## Ba₂Rh₂Sb (C2/c)
r2SCAN+rVV10 results
absorptive part of the interband relative permittivity at 0.5 eV: 42
absorptive part of the interband relative permittivity at 0.75 eV: 31
absorptive part of the interband relative permittivity at 1 eV: 25
absorptive part of the interband relative permittivity at 1.25 eV: 23
absorptive part of the interband relative permittivity at 1.5 eV: 19
absorptive part of the interband relative permittivity at 2 eV: 17

## Cs₃NdSm₂Te₆ (C2/m)
hybrid DFT (HSE06) results
remark: 4f levels left out
calculated minimum direct energy gap: 2.44 eV
calculated E_g^SOC: 1.58 eV
calculated minimum direct band gap with spin-orbit coupling: 2.31 eV

## Cu₂O₃ (copper(III) oxide) (Ia-3)
hybrid DFT (HSE06) results
max. abs. magnetic moment per Cu atom (within atomic spheres): 1.04 μ_B
max. abs. magnetic moment per O atom (within atomic spheres): 0.17 μ_B

## C₆H₃F₃ (C2/c)
r2SCAN+rVV10 results
minimum C–H interatomic distance: 1.08 angstrom
minimum C–F interatomic distance: 1.34 angstrom